formula & space group & method & result \\
\hline
Ag$_5$Au$_4$Sb & P$\bar{1}$ & r2SCAN meta-GGA & second-order elastic constant C$_{45}$ 3.7 GPa; second-order elastic constant C$_{46}$ 4.3 GPa; second-order elastic constant C$_{56}$ 5.7 GPa \\
WRh$_2$Pt$_4$ & C2/m & r2SCAN meta-GGA & second-order elastic constant C$_{44}$ 154 GPa; second-order elastic constant C$_{55}$ 105 GPa; second-order elastic constant C$_{66}$ 159 GPa; second-order elastic constant C$_{15}$ -15.5 GPa; second-order elastic constant C$_{25}$ 1.5 GPa; second-order elastic constant C$_{35}$ 21.7 GPa \\